Simulation summary

| crystal | space group | method | near-Fermi-level density of states (DOS, window half-width ≈ 0.2 eV) [states/eV per atom] | average v_F [10⁵ m/s] | Voigt–Reuss–Hill shear modulus [GPa] | E_Hill [GPa] | second-order elastic constant C11 [GPa] | second-order elastic constant C12 [GPa] |
|---|---|---|---|---|---|---|---|---|
| MoPtNi₂ | I-4m2 | HSE | 0.552 | 4.117 | 104.5 | 278.2 | 349.0 | 246.2 |